DFT results

crystal; symmetry; case; functional; remark; result
ordered PbZr₀.₅Ti₀.₅O₃; R3m; Au_Ti; DD-RSH-CAM; a further charge may be stable; "max. stable charge state q 1 e; lowest stable charge state q -3 e"
ordered ZnSe₀.₂₅S₀.₇₅; P-43m; vanadium on the Zn site, ordered alloy; DD-RSH-CAM; this method missed its lab check; "max. stable charge state q 1 e; lowest stable charge state q 0.00 e"
ZnTe; F-43m; Ir_Zn; r2SCAN+rVV10 with HSE06 band edges; a charge may not be stable; "max. stable charge state q 2 e; lowest stable charge state q -2 e"
ordered Ga₀.₂₅Al₀.₇₅P; P-43m; As_Ga, ordered alloy; r2SCAN with HSE06 band edges; -; "max. stable charge state q 2 e; lowest stable charge state q 0.00 e"
rock-salt PbSe; -; C_Se; DD-RSH-CAM; "a further charge may be stable; this method missed its lab check"; "max. stable charge state q 0.00 e; lowest stable charge state q -2 e"
ordered AlSb₀.₁₂₅As₀.₈₇₅; F-43m; Pd_Al, ordered alloy, 16e site, 3 As + 1 Sb neighbours at a mean 2.49 Å; DFT-HSE06; -; max. stable charge state q 1 e
cubic La₂O₃; -; Taᵢ; r2SCAN with HSE06 band edges; a lower state may be missing; "max. stable charge state q 5 e; lowest stable charge state q -1 e"
MgZn3Se4; P-43m; La on Mg's site, an ordered alloy; r2SCAN with HSE06 band edges; this method missed its lab check; "max. stable charge state q 1 e; lowest stable charge state q 0.00 e"
HfSiO4; I41/amd; Ni on Si's site; DFT-HSE06; "a charge may not be stable; the carriers may be the host's own; this method missed its lab check"; max. stable charge state q 2 e
ordered Mg₀.₇₅Cd₀.₂₅Te; P-43m; F_Te, ordered alloy; r2SCAN+rVV10 with HSE06 band edges; this method missed its lab check; "max. stable charge state q 1 e; lowest stable charge state q -1 e"
MgAl₂O₄ spinel; -; Sb_Mg; DFT-HSE06; -; "max. stable charge state q 3 e; lowest stable charge state q -1 e"
MgZnSe2; P-4m2; Au on Mg's site, an ordered alloy; DD-RSH-CAM; "a lower state may be missing; a further charge may be stable; this method missed its lab check"; "max. stable charge state q 1 e; lowest stable charge state q -1 e"
Si adatom on a freestanding 1T-phase SnS₂ monolayer; -; -; DFT-HSE06; a further charge may be stable; "upper limit of the stable charge-state range 2 e; minimum stable defect charge q_min 0.00 e"
ordered Ga₀.₇₅Al₀.₂₅P; P-43m; Si_P, ordered alloy; DD-RSH-CAM; this method missed its lab check; "max. stable charge state q 0.00 e; lowest stable charge state q -1 e"
ferroelectric LiNbO₃; -; Cd_Nb; DFT-HSE06; a further charge may be stable; max. stable charge state q 3 e
MgZn7Se8; F-43m; Cr on Mg's site, an ordered alloy; DD-RSH-CAM; this method missed its lab check; "max. stable charge state q 1 e; lowest stable charge state q -1 e"
zinc-blende CdS; F-43m; Ba on Cd's site; r2SCAN with HSE06 band edges; a charge may not be stable; "max. stable charge state q 1 e; lowest stable charge state q 0.00 e"
rhombohedral MoS₂; -; Au_Mo; DD-RSH-CAM; -; max. stable charge state q 0.00 e
ordered AlSb₀.₅As₀.₅; P-4m2; Coᵢ, ordered alloy; DD-RSH-CAM; "a lower state may be missing; a charge may not be stable; a further charge may be stable; this method missed its lab check"; max. stable charge state q 2 e
B-Ta2O5; C2/c; interstitial Co; DFT-HSE06; "a lower state may be missing; a charge may not be stable; the carriers may be the host's own; a further charge may be stable; this method missed its lab check"; max. stable charge state q 5 e
Si₂CN₄; Aea2; Ir_Si; DD-RSH-CAM; "the carriers may be the host's own; a charge may not be stable; a further charge may be stable"; "max. stable charge state q 2 e; lowest stable charge state q -4 e"
2H-MoSe₂; P6₃/mmc; Bi_Se; r2SCAN+rVV10 with HSE06 band edges; this method missed its lab check; "max. stable charge state q 0.00 e; lowest stable charge state q -1 e"
ordered AlSb₀.₇₅As₀.₂₅; P-43m; Tiᵢ, ordered alloy; DD-RSH-CAM; "a lower state may be missing; a further charge may be stable; this method missed its lab check"; "max. stable charge state q 2 e; lowest stable charge state q 0.00 e"
bixbyite Dy2O3; -; substitutional Fe on the Dy site, lattice site of multiplicity 8 and Wyckoff letter a, bonded to 6 O, bond lengths averaging 2.28 Å; r2SCAN with HSE06 band edges; this method missed its lab check; max. stable charge state q 2 e
B-Nb₂O₅; -; Se_O, occupying 8f with 2 Nb neighbours at an average 1.94 Å; DFT-HSE06; a further charge may be stable; "max. stable charge state q 6 e; lowest stable charge state q 0.00 e"
ordered GeSe₀.₂₅S₀.₇₅; P-1; C_S, ordered compound, not a random alloy, Wyckoff site 2i, 3 × Ge at d_avg = 2.43 Å; DD-RSH-CAM; "a charge may not be stable; a further charge may be stable"; max. stable charge state q 4 e
ordered In₀.₅Al₀.₅P; P-4m2; Feᵢ; DFT-HSE06; "a lower state may be missing; this method missed its lab check"; "max. stable charge state q 2 e; lowest stable charge state q 0.00 e"
BiSbTe3; P2/m; Nb on Sb's site, an ordered alloy; DD-RSH-CAM; "a charge may not be stable; this method missed its lab check"; "max. stable charge state q 2 e; lowest stable charge state q -1 e"
luzonite Ga₀.₇₅Al₀.₂₅As; P-43m; Tiᵢ, ordered alloy; DD-RSH-CAM; "a lower state may be missing; a further charge may be stable; this method missed its lab check"; "max. stable charge state q 2 e; lowest stable charge state q 0.00 e"
stibnite Sb₂S₃; Pnma; Br_S, 4c site, 3-fold coordinated by antimony, average site–Sb distance 2.75 Å; DD-RSH-CAM; this method missed its lab check; "max. stable charge state q 1 e; lowest stable charge state q -1 e"
rutile GeO₂; -; Ptᵢ; DFT-HSE06; "a further charge may be stable; a lower state may be missing; this method missed its lab check"; "max. stable charge state q 4 e; lowest stable charge state q 0.00 e"
ordered Hf₀.₅Zr₀.₅O₂; Cmmm; Cd_Hf; DFT-HSE06; -; "max. stable charge state q 2 e; lowest stable charge state q -2 e"